Computed values

Formula & Space group & Method & Result \\
\hline
C26H38CuN4O8 & P1 & r2SCAN+rVV10 & hydrostatic pressure coefficient of the energy gap 4.2 meV/GPa; calculated derivative of the band gap with respect to ln V -0.06 eV; calculated hydrostatic deformation potential of the lowest direct gap (dE/d ln V) -0.09 eV; bulk modulus 13.2 GPa \\
potassium triselenide (K$_{2}$Se$_{3}$) & Cmc2$_{1}$ & r2SCAN+rVV10 & hydrostatic pressure coefficient of the energy gap 11.5 meV/GPa; calculated derivative of the band gap with respect to ln V -0.23 eV; calculated hydrostatic deformation potential of the lowest direct gap (dE/d ln V) -0.36 eV; bulk modulus 19.8 GPa \\
K2MnPO3F4 & P21/c & r2SCAN+U & hydrostatic pressure coefficient of the energy gap -39.7 meV/GPa; calculated derivative of the band gap with respect to ln V 1.27 eV; calculated hydrostatic deformation potential of the lowest direct gap (dE/d ln V) 1.28 eV; fractional change in magnetic moment per fractional change in volume 0.07; bulk modulus 32.1 GPa \\
VF5 & P212121 & r2SCAN+rVV10 & hydrostatic pressure coefficient of the energy gap 30.4 meV/GPa; calculated derivative of the band gap with respect to ln V -0.47 eV; calculated hydrostatic deformation potential of the lowest direct gap (dE/d ln V) -0.48 eV; bulk modulus 15.3 GPa \\
Na$_{6}$O(SO$_{4}$)$_{2}$ & Fm$\bar{3}$m & DFT (r2SCAN) & hydrostatic pressure coefficient of the energy gap 80.9 meV/GPa; calculated derivative of the band gap with respect to ln V -3.94 eV; calculated hydrostatic deformation potential of the lowest direct gap (dE/d ln V) -3.96 eV; bulk modulus 48.7 GPa \\
barium aluminate (BaAl$_{2}$O$_{4}$) & P2$_{1}$2$_{1}$2$_{1}$ & DFT (r2SCAN) & hydrostatic pressure coefficient of the energy gap 36.0 meV/GPa; calculated derivative of the band gap with respect to ln V -3.38 eV; calculated hydrostatic deformation potential of the lowest direct gap (dE/d ln V) -3.48 eV; bulk modulus 93.8 GPa \\
YBi$_{3}$Cr$_{4}$O$_{12}$ & Pm & r2SCAN+U & hydrostatic pressure coefficient of the energy gap 8.6 meV/GPa; calculated derivative of the band gap with respect to ln V -1.68 eV; calculated hydrostatic deformation potential of the lowest direct gap (dE/d ln V) -2.03 eV; fractional change in magnetic moment per fractional change in volume 0.25; bulk modulus 194 GPa \\
C$_{5}$H$_{5}$N$_{6}$NaO & P2$_{1}$/c & r2SCAN+rVV10 & hydrostatic pressure coefficient of the energy gap -101 meV/GPa; calculated derivative of the band gap with respect to ln V 1.82 eV; calculated hydrostatic deformation potential of the lowest direct gap (dE/d ln V) 1.82 eV; bulk modulus 18.1 GPa \\
CaCrTeO$_{6}$ & P$\bar{3}$1c & DFT (r2SCAN) & hydrostatic pressure coefficient of the energy gap -4.8 meV/GPa; calculated derivative of the band gap with respect to ln V 0.49 eV; calculated hydrostatic deformation potential of the lowest direct gap (dE/d ln V) 0.36 eV; fractional change in magnetic moment per fractional change in volume 0.22; bulk modulus 102 GPa \\
Ag2SiS3 & Cc & DFT (r2SCAN) & hydrostatic pressure coefficient of the energy gap 60.7 meV/GPa; calculated derivative of the band gap with respect to ln V -3.40 eV; calculated hydrostatic deformation potential of the lowest direct gap (dE/d ln V) -4.06 eV; bulk modulus 56.0 GPa \\
C20H16Cl2N4O8Pt & P-1 & r2SCAN+rVV10 & hydrostatic pressure coefficient of the energy gap -62.8 meV/GPa; calculated derivative of the band gap with respect to ln V 1.05 eV; calculated hydrostatic deformation potential of the lowest direct gap (dE/d ln V) 0.54 eV; bulk modulus 16.7 GPa \\
potassium iodate (KIO$_{3}$) & R3 & DFT (r2SCAN) & hydrostatic pressure coefficient of the energy gap -145 meV/GPa; calculated derivative of the band gap with respect to ln V 3.99 eV; calculated hydrostatic deformation potential of the lowest direct gap (dE/d ln V) 3.99 eV; bulk modulus 27.5 GPa \\
Ba(O$_{2}$)$_{5}$ & P4/mcc & r2SCAN+rVV10 & hydrostatic pressure coefficient of the energy gap 43.5 meV/GPa; calculated derivative of the band gap with respect to ln V -1.44 eV; calculated hydrostatic deformation potential of the lowest direct gap (dE/d ln V) -1.44 eV; fractional change in magnetic moment per fractional change in volume 0.46; bulk modulus 33.1 GPa \\
barium tetrafluoroborate (Ba(BF$_{4}$)$_{2}$) & C2/m & DFT (r2SCAN) & hydrostatic pressure coefficient of the energy gap 118 meV/GPa; calculated derivative of the band gap with respect to ln V -4.68 eV; calculated hydrostatic deformation potential of the lowest direct gap (dE/d ln V) -4.34 eV; bulk modulus 39.5 GPa \\
Li$_{3}$PaSe$_{4}$ & P2/c & DFT (r2SCAN) & hydrostatic pressure coefficient of the energy gap -5.8 meV/GPa; calculated derivative of the band gap with respect to ln V 0.20 eV; calculated hydrostatic deformation potential of the lowest direct gap (dE/d ln V) 0.61 eV; bulk modulus 34.5 GPa \\
Bi6CrO12 & R-3 & DFT (r2SCAN) & hydrostatic pressure coefficient of the energy gap -30.1 meV/GPa; calculated derivative of the band gap with respect to ln V 2.35 eV; calculated hydrostatic deformation potential of the lowest direct gap (dE/d ln V) 2.57 eV; bulk modulus 78.1 GPa \\